1. SrAg₃Au₂ in P6/mmm: r²SCAN optical reflectivity R at 450 nm 64 %, optical reflectivity R at 550 nm 76 %, optical reflectivity R at 633 nm 72 %, optical reflectivity R at 650 nm 71 %
2. HfZrSbAs in P6̄m2: r²SCAN nearest-neighbour Hf–As distance 2.66 angstrom, nearest-neighbour Zr–As distance 2.69 angstrom, nearest-neighbour Hf–Sb distance 2.93 angstrom, nearest-neighbour Zr–Sb distance 2.96 angstrom
3. ScZr₂Cu in P4mm: r²SCAN mean atomic volume 20.4 Å³/atom
4. Hf2Al6Ge in C2/m: r²SCAN ⟨q_Bader⟩(Hf) 0.96 e, ⟨q_Bader⟩(Al) -0.11 e, ⟨q_Bader⟩(Ge) -1.26 e
5. ScTi₂Ni₄Ge₄ in Immm: r²SCAN N_3d(EF) of Sc in states/(eV·Sc atom) 0.91, N_3d(EF) of Ti in states/(eV·Ti atom) 0.93, N_3d(EF) of Ni in states/(eV·Ni atom) 0.77, N_4s(EF) of Ge in states/(eV·Ge atom) 0.010, N_4p(EF) of Ge in states/(eV·Ge atom) 0.26
6. Cu7Ag in C2/m: r²SCAN formation energy per atom 0.06 eV/atom
7. Sc₂RuZn₃ in P6₃/mmc: r²SCAN magnitude of e²qQ/h at the Ru site 59.2 MHz, max. NQR freq. (Ru) 17.8 MHz, electric field gradient (EFG) Vzz at zinc nuclei -4.45 ×10²¹ V/m², EFG asymmetry (Zn) 0.66, magnitude of e²qQ/h at the Zn site 13.1 MHz, max. NQR freq. (Zn) 3.67 MHz
8. Sr4As3 in Pbam: r2SCAN+rVV10 shear modulus of elasticity 24.7 GPa, Young modulus 61.0 GPa, Poisson's ratio σ 0.24, density 4.50 g/cm3, bulk modulus (K) 38.2 GPa, elastic anisotropy index Aᵁ 0.16
9. WO3 in Pm-3m: r2SCAN shifted to the HSE06 gap n(0) 2.59, optical permittivity ε_opt 6.72, optical constant n at 589 nm 2.92, threshold energy for direct absorption of 1 per micrometer 2.81 eV, calculated onset energy in excess of the band gap Eg 1.10 eV, threshold energy for direct absorption of 10 per micrometer 2.85 eV [expt.: WO3 (P21/c): refractive index = 2.3, electronic permittivity = 5 (300 K)]
10. Dy2CdTe4 in Fd-3m: r2SCAN+rVV10 DOS-weighted average of E − E_VBM over occupied Te 5p states -1.97 eV
11. AgNbO3 in Pbcm: r²SCAN E above hull 15 meV/atom, cohesive energy per atom 5.64 eV/atom, density 6.75 g/cm3 [expt.: AgNbO3 (perovskite type): density = 6.782 g/cm³ (X-ray cell volume)]
12. Nb₂Se₉ in P1̄: r2SCAN+rVV10 single-crystal elastic constant C11 44.4 GPa, single-crystal elastic constant C12 13.7 GPa, single-crystal elastic constant C13 16.9 GPa, single-crystal elastic constant C22 35.2 GPa, single-crystal elastic constant C23 21.2 GPa, single-crystal elastic constant C33 42.1 GPa
13. MgHfSn₂ in R3̄m: r²SCAN formation energy per atom -0.15 eV/atom
14. CePdSn in Pnma: r²SCAN ε′(633 nm) 2.0, ε2 at 633 nm 17
15. K₃Na₂TiF₉ in P3̄m1: r²SCAN calculated minimum direct band gap 3.00 eV
16. Sc6Cu5In in Cmmm: r²SCAN Sc 3d electron count per atom (filled states) 1.9, occupied Sc 3d band centre relative to EF -1.87 eV, Cu 3d electron count per atom (filled states) 9.7, occupied Cu 3d band centre relative to EF -3.28 eV, In 5s electron count per atom (filled states) 1.3, occupied In 5s band centre relative to EF -6.15 eV